DFT results

1. β-molybdenum diboride (R-3m): DFT (PBE) shear modulus μ 224.8 GPa, elastic modulus 540 GPa [expt.: MoB2 (phase not stated): Young's modulus = 569 GPa]
2. LiCuP2N4 (I-4): derived from r2SCAN and from AFQMC on cohesion (with the RPA's size correction) E_coh/V (AFQMC) 0.487 eV/Å³
3. Gd3ScS6 (Pmn21): DFT (PBE) maximum local magnetic moment 6.89 Bohr magnetons, net magnetization 0.38 T, energy of the lowest non-ferromagnetic order relative to the ferromagnetic state -5 meV per magnetic atom
4. InAlS2 (Fdd2): DFT (PBE) formation energy per atom -0.76 eV atom⁻¹
5. NaPt6Zn4In (I4/mmm): DFT (r2SCAN) decomposition energy (negative if stable) 31 meV/atom, DOS at E_F 0.22 per eV per atom
6. Dy3Si2O6Cl5 (C2/m): r2SCAN+rVV10 (remark: 4f moments left out) net magnetization 0.00 μB/atom
7. MnTiBr4 (P-3m1): r2SCAN+U+rVV10 mean atomic volume 27.0 A^3/atom
8. CsB2O3F (P3): hybrid DFT (HSE06) calculated VBM–CBM gap 6.38 eV
9. KV3O5 (P21): r2SCAN+U mean atomic volume 11.8 A^3/atom
10. CrU2N2 (I4/mmm): DFT (r2SCAN) mean atomic volume 15.2 A^3/atom
11. SrCuPt2O6 (Cmmm), double counting: following, kelvin: 600: PBEsol+DMFT at 600 K, paramagnetic max. long-lived local moment m_z (DMFT, PM phase) 0.8 Bohr magnetons, maximum instantaneous local moment along a single axis (DMFT) 0.93 Bohr magnetons
12. K2CN2 (potassium cyanamide) (C2/m): r2SCAN+rVV10 mean atomic volume 17.5 A^3/atom